Calculated properties

gaseous ReO2Cl3⁻, doublet, anion of: trichlorodioxorhenium by ωB97X-D3(BJ) => largest Cl–Re–O bond angle 120 degrees, O–Re–O angle 121 degrees